First-principles data

* Cd2GeSiN4 (space group I-42m), +3% biaxial strain in the (001) plane: PBEsol atomic volume 12.7 Å3/atom
* Ni<sub>5</sub>GeS<sub>2</sub> (space group I4/mmm, no. 139): r²SCAN+rVV10 cell parameter a 3.537 Å, c-axis length 17.07 Å, mass density 6.693 g/cc, mean NN distance 2.264 Å